Computed values

CuAgAl2O4 (No. 10) / DFT-HSE06 / excess enthalpy over a mechanical mixture of R-3m CuAlO2 and R-3m AgAlO2 15.20 meV atom⁻¹
MgFe4Sn6 (No. 121), (001) surface plane, thickness t = 9.5 Å / DFT-PBEsol (remark: doubtful) / electron spin polarization in an energy window around E_F -45.43 %
WB (No. 15), Cl_B defect, 1 out of 14 / SOGGA11 (remark: doubtful: it includes the strain energy of another functional's geometry) / energy of substitution 6.0 eV
TiTa2Ge3Si3 (No. 5), (001) surface plane, thickness t = 6.7 Å / r2SCAN+rVV10 / DOS within ~0.2 eV of E_F 0.843 states/eV per atom
K2AgAuS2 (No. 38) / TM / volume 24 Å³/atom
Ta3AsP2 (P-6m2) / DFT-PBEsol / c33 423.8 GPa / c44 208.1 GPa / Poisson's ratio (Voigt–Reuss–Hill average) 0.243 / longitudinal wave speed c_L in a polycrystal 5.650 km/s / shear sound speed (polycrystalline) 3.291 km/s / elastic Debye temperature θ_D 431.7 K
Li6S2Se (No. 12), O_S defect, 1 out of 8 / MACE-MPA-0 (machine-learned potential) / energy of substitution -0.4 eV
Y3Ir7B2 (No. 12) / MVS / DOS within ~0.4 eV of E_F 0.704 states/eV per atom